Computed values

Ru(0001) (clean surface), reaction RuO4 → RuO3* + O* at a full inhibitor layer of ethanethiol (bound by EtSH → C2H5S* + ½ H2; 6.3 per nm²), lateral cell area: 1.57 nm² | optB88-vdW//r2SCAN+rVV10 (remark: not checked against measurements; the inhibitors move aside, over an unknown barrier) | reaction energy with the products still adsorbed, referenced to the separated reactants: -2.41 eV
elementary step *CH₃C(O)₂CHC(CH₃)O → *acac + *O over Mo(110), acac: acetylacetonate | rev-vdW-DF2 (remark: not checked against measurements) | reaction energy E_rxn, non-interacting separate adsorbates: -1.33 eV
bare TiN(100), reaction TiI4 → TiI3* + I*, 1.16 nm² cell | RPBE//r2SCAN+rVV10 (remark: not checked against measurements) | reaction energy with the products still adsorbed, referenced to the separated reactants: -1.26 eV
the reaction BH2* → BH* + H* on Rh(111) | rev-vdW-DF2 (remark: not checked against measurements) | reaction energy E_rxn, non-interacting separate adsorbates: -0.19 eV